{"compound": "single Ag adatom at a type-A step edge (square microfacet) of Ru(0001)", "method": "transition-state theory on r²SCAN+rVV10 with PBEsol's prefactor", "remark": "this method missed its lab check on barriers; the slab's magnetism may be an artefact", "rate per path of descending the step by a hop (25 °C) [s⁻¹]": 74000, "rate per path of descending the step by a hop (100 °C) [s⁻¹]": 2.1e+06, "rate per path of descending the step by a hop (250 °C) [s⁻¹]": 9.5e+07, "rate per path of descending the step by a hop (400 °C) [s⁻¹]": 7.9e+08}